Simulation summary

DFT (r2SCAN) gives B substituting for Si at the coincidence interface of C54 TiSi2(001) with Si-terminated 3C-SiC(111) (substituting for Si 1.6 Å from the interface plane, one solute atom per 0.59 nm², matched at 3:7 surface cells, rotated by 10.7°, SiC strained by 1.6% and 1%, with a the shortest axis and c the longest) (remark: not checked against measurements; an idealized interface, with no sites tried inside the SiC) an E<sub>seg</sub> vs. substitutional solute in bulk TiSi<sub>2</sub> (E<sub>seg</sub> < 0: segregation favored) of -0.80 eV.